First-principles data

| Formula | Symmetry | System | Method | Distance between V and its closest neighboring atom in the bulk [Å] | q_Löwdin(V), bulk [e] |
|---|---|---|---|---|---|
| W | Im-3m | V on W's site at the 1/2⟨111⟩ edge dislocation, Burgers vector 1/2⟨111⟩, line along ⟨112⟩, glide plane (110), one defect per 7.7 Å of line | DFT-PBEsol | 2.71 | 0.33 |